DFT results

When Zr_Mg-doped MgZnO2 (Pmc21) at 12.5% site fraction, 2.6×10²¹ Zr/cm³ (ordered alloy, periodic array of neutral dopants, at the undoped r2SCAN lattice, site symmetry m) is calculated with r2SCAN (remark: not checked against measurements; the host is distorted throughout the cell; another form is close in energy, and other methods may prefer it), the average Zr nearest-neighbor distance is 2.011 Å, the distance from Zr to its closest neighboring atom is 1.983 Å, the longest Zr nearest-neighbor bond length is 2.089 Å, the off-centre displacement of zirconium is 0.13 Å, the avg. NN bond length of the replaced host atom (undoped) is 1.964 Å and the average linear lattice strain if the cell were allowed to relax is 1.055 %.